Simulation summary

CoSi₂ (No. 140), under 6 GPa by optB88-vdW → lowest optical-branch frequency at the BZ center (negative for an imaginary mode) 180.6 cm-1
Cs2TeS2 (Cmc21) by PET-OMat-S (machine-learned potential) → lowest optical-branch frequency at the BZ center (negative for an imaginary mode) 30.14 cm-1
Ni3Si (Pm-3m) by DFT (LDA) → lowest optical-branch frequency at the BZ center (negative for an imaginary mode) 212.2 cm-1
YRu₂Ga₂C (No. 123), keeping the YFe₂Ga₂C lattice by hybrid DFT (HSE06) → lowest optical-branch frequency at the BZ center (negative for an imaginary mode) 88.25 cm-1
BaSe₂Te (No. 9) by PET-MAD-S 1.6+D3(BJ) (machine-learned potential) (remark: doubtful: it relaxed to a cell whose proportions differ from the given one's by over 8%) → lowest optical-branch frequency at the BZ center (negative for an imaginary mode) 24.41 cm-1
ZnSiAs₂ (No. 33) by DFT-PBEsol → lowest optical-branch frequency at the BZ center (negative for an imaginary mode) 57.88 cm-1
VAu₇ (No. 225), keeping the VRh₇ lattice by hybrid DFT (HSE06) → lowest optical-branch frequency at the BZ center (negative for an imaginary mode) 88.83 cm-1
Ga₂Al₅P₄As₃ (No. 160) by DFT (r2SCAN) → lowest optical-branch frequency at the BZ center (negative for an imaginary mode) 46.32 cm-1, mean κ_lat (T = 300 K) 36.68 W/(m K), lattice thermal conductivity perpendicular to the c axis at room temperature 44.52 W/(m K), c-axis lattice thermal conductivity at room temperature 21.02 W/(m K), orientation-averaged phonon thermal conductivity at room temperature for isotopically pure material 37.14 W/(m K)
ZnNiP (No. 129) by PET-OMat-S (machine-learned potential) → lowest optical-branch frequency at the BZ center (negative for an imaginary mode) 90.49 cm-1
SnSi3Ge4 (P3m1), at 0.5 GPa by CHGNet 0.3.0 (machine-learned potential) → lowest optical-branch frequency at the BZ center (negative for an imaginary mode) 32.71 cm-1
WAu₂Ag (No. 123) by hybrid DFT (HSE06) → lowest optical-branch frequency at the BZ center (negative for an imaginary mode) 70.42 cm-1
WZnAl₂ (No. 119), (001)-plane biaxial strain: -1% by DFT-PBEsol → lowest optical-branch frequency at the BZ center (negative for an imaginary mode) 135.3 cm-1